First-principles data

crystal	method	remark	adsorption energy difference between the foot of the step and the terrace (step minus terrace, negative if the step is favored) [eV]
one Ta adatom at the triangular-microfaceted B step of the Hf(0001) surface	RPBE	the adatom is metastable, as it's lower once it enters or rearranges the surface	-1.232
stepped Ir(100) surface with a single Pt adatom at a close-packed step	r2SCAN+rVV10	-	-0.306
one Mg adatom at the triangular-microfaceted B step of the Al(111) surface	RPBE	-	-0.571
a single Cu adatom at a B step (with a triangular microfacet) of Zn(0001)	RPBE	-	-0.909